Calculated properties

crystal; system; theory; remark; result
glassy InGaZnO4; "In atom (bonded to 6 O; 3.05 Å from the defect) at interstitial H (charge -1; as a hydroxyl; nearest metals Ga at 2.7 Å, In at 2.8 Å, In at 2.8 Å, Zn at 2.9 Å and In at 2.9 Å)"; r2SCAN; "not checked against measurements; a learned potential made the glass; it may ionize in a larger cell; metals trap two of the electrons, and in HSE06 such forms are almost never as stable as charge +1; without the cell's charged background, about 0.2 eV higher per unit of positive charge; with the core hole its sign may differ"; "initial-state In 1s binding energy relative to the average for indium in the defect-free film 0.10 eV; In 1s BE shift (initial state only, same atom, defective minus pristine) 0.08 eV"
the gas-phase dissociative ionization e⁻ + HfCl3(SMe) → HfCl2(SMe) + Cl⁺ + 2 e⁻; -; CCSD(T)//ωB97X-D3(BJ); not checked against measurements; thermodynamic threshold energy at 0 K 18.19 eV
cyclic CCHCH(O)CH2CH2CH adsorbed on the Ru(0001) surface; -; r2SCAN+rVV10//rev-vdW-DF2; the same calculation in rev-vdW-DF2 missed its lab check; ΔEf (vs. H2O(g), CH4(g), H2(g)) 5.52 eV
In-Ga-O in the amorphous phase (In:Ga at. ratio 3:1); O atom (bonded to 3 In and 1 Ga at 1.92 to 2.34 Å), defect-free, melt-quenched sample 4; r2SCAN; "such values missed their lab check; a learned potential made the glass"; "¹⁷O C_Q 2.88 MHz; quadrupolar asymmetry 0.23"
Pca2₁ ZrO2 with 9.38% Ti on the cation sites; fully relaxed at zero stress, one Zr29Ti3O64 special quasirandom structure, uniform switching path that exchanges the polar and spacer layers; r2SCAN; not checked against measurements; "E_reversed − E_initial (dopants fixed in place) 0.1 meV per formula unit; half the switched polarization along c 44.3 μC/cm2"
butanal adsorbed on amorphous SiO2 with 2.1 OSiMe3 and 2.1 OH per nm²; coverage 0.69 per nm², reacted: C5H11O (with CH3 from the surface, on Si); rev-vdW-DF2//r2SCAN+rVV10; "not checked against measurements; one small patch, and a learned potential made the glass; the surface is metastable, as it has a lower form; other products may be lower"; reaction energy for chemisorption from the gas, with reaction at the surface (negative = exothermic) -1.75 eV
hydroxylated (-111) face of monoclinic-phase HfO2 bearing 2.3 terminal and 2.3 bridging OH groups per square nanometer; "surface Hf atom (bonded to 6 O, and to O of the adsorbate; 1.6 Å below the adsorbate-free surface's top heavy atom) beside the adsorbed product of the step O-H* + Hf(MeCp)2Me(OMe) → O-Hf(MeCp)Me(OMe)* + MeCpH, adsorbed at a surface density of 0.76 × 10¹⁴ per cm²"; r2SCAN+rVV10; the product may have lower forms; "min. Hf-O bond distance 2.03 angstrom; longest Hf–O bond length 2.23 angstrom; Hf(surface)-O(adsorbate) bond distance 2.17 angstrom"
gaseous BaI⁻; singlet, anion of: barium monoiodide; ωB97X-D3(BJ); -; "stockholder (Hirshfeld) charge on Ba -0.49 e; stockholder (Hirshfeld) charge on I -0.51 e"